DFT results

Task: estimate the PBE result for TiV2Ni9 (R-3m).
Answer: V/N 11.3 Å^3/atom

Q: What does MACE-MPA-0 (machine-learned potential) give for LiBSe2 (P3m1, no. 156) (under biaxial strain of -1.5% in the (0001) plane)?
A: The lowest zone-center optical phonon frequency (negative if imaginary) is 73.88 cm-1.

Task: estimate the revTPSS result for PtTe2 (P-3m1) (remark: doubtful).
Answer: mean magnitude of the group velocity on the Fermi surface 5.382 10⁵ m/s

Q: What does MS2 give for Nb2W2S7Se (P3m1, no. 156) (remark: doubtful: it includes the strain energy of another functional's geometry)?
A: The enthalpy of formation is -0.92 eV/atom.